InGaAlAs3 (indium gallium aluminum arsenide) [P3m1, No. 156] by HSE06 hybrid DFT -> calculated band gap 0.8 eV
TiVO4 (titanium vanadium oxide) [P2_1/m, No. 11], -4.5% equibiaxial strain in (100), other strain components zero by PBE+U -> net magnetization 0.2 Bohr magnetons per atom
NaB (sodium boride) [P6_3/mmc, No. 194] by PET-OMAD-S (machine-learned potential) -> ΔHf 0.2 eV per atom
CuMgHBr2 [P2/m, No. 10] by DFT (PBEsol) -> cell volume per atom 19 Å³/atom